Simulation summary

1. Ge occupying a single Ru vacancy in CsCl-type RuSi, 2.2 Å below the mixed Ru–Si termination of the (110) surface: rev-vdW-DF2 (remark: this method missed its lab check on pure metals; metastable, as a structure with a displaced host atom lies lower) substitution energy (Ge taken from solid Ge, Ru returned to solid Ru) 3.09 eV, segregation energy (from the like site 4.2 Å deep, negative if this site is favored) -0.92 eV